{"formula": "clean RuAl(110)", "case": "surface Ru atom (bonded to 6 Al and 4 Ru, and to O of the adsorbate; 0.1 Å above the adsorbate-free surface's top heavy atom) beside intact adsorbed SiMe3(OMe), at a coverage of 1.00/nm²", "xc": "r2SCAN ΔSCF on r2SCAN+rVV10 geometries", "remark": "its lab check passed, but had no case like this; at best metastable, as a reacted form is lower", "core-level Ru 3d5/2 binding-energy shift (relative to the substrate's own line) [eV]": 0.08, "initial-state part of the Ru 3d5/2 shift (relative to the substrate's own line) [eV]": 0.22, "final-state (screening) part of the Ru 3d5/2 shift (relative to the substrate's own line) [eV]": -0.14}
{"formula": "Ru(0001), with a quarter layer of O in hcp hollows (2×2)", "case": "Ru atom (bonded to 10 C) of intact adsorbed Ru(EtCp)2, coverage 0.99 per nm²", "xc": "PBEsol ΔSCF on r2SCAN+rVV10 geometries", "remark": "not checked against measurements; less sure for a transition metal in a compound", "core-level Ru 3d5/2 binding-energy shift (relative to Ru bonded to 10 C in gaseous Ru(EtCp)2, after adding the adsorbate-free surface's work function) [eV]": -0.12}